Simulation summary

crystal  space group  system  measured  theory  formation energy from the elements [eV atom⁻¹]
orthorhombic KAs (potassium arsenide)  #19  -  formation enthalpy -102.9 kJ/mol (298 K)  r2SCAN meta-GGA  -0.59
tetragonal Ta₃Pt₄ intermetallic  #139  -  -  r2SCAN meta-GGA  -0.74
SrMgCr(PO4)2  P-1  -  -  r²SCAN+U  -2.82
rhombohedral ZnIn₂SnO₆ (zinc indium tin oxide)  #146  -  -  r²SCANh  -1.78
hexagonal Ho₄PbC₃ (holmium lead carbide)  #194  -  -  r2SCAN meta-GGA  -0.44
Ba2CuO3  Immm  -  -  r²SCAN+rVV10  -2.25
Ti10Ge3As3  P-62m  -  -  r2SCAN meta-GGA  -0.86
CrF3  R-3c  -  formation enthalpy -1159 kJ/mol (hexagonal, 298 K)  r²SCAN+U  -3.04
orthorhombic NbTa₂O₇F  #65  -  -  r2SCAN meta-GGA  -3.09
tetragonal NaCuO (sodium copper oxide)  #139  -  -  HSE06 hybrid DFT  -1.04
orthorhombic Nb₅InC₂ (niobium indium carbide)  #71  -  -  r2SCAN meta-GGA  -0.30
hexagonal Gd₂PdP₂ (gadolinium palladium phosphide)  #194  -  -  r2SCAN meta-GGA  -1.52
orthorhombic MgCoZn intermetallic  #74  -  -  r2SCAN meta-GGA  -0.09
monoclinic SrMgIn₂ intermetallic  #11  nonmagnetic calculation  -  r²SCAN+rVV10  -0.41
monoclinic Hg₂Ge₂AsP₃  #5  -  -  r2SCAN meta-GGA  0.00
monoclinic Ba₈AgGa₂ intermetallic  #12  -  -  r²SCAN+rVV10  -0.15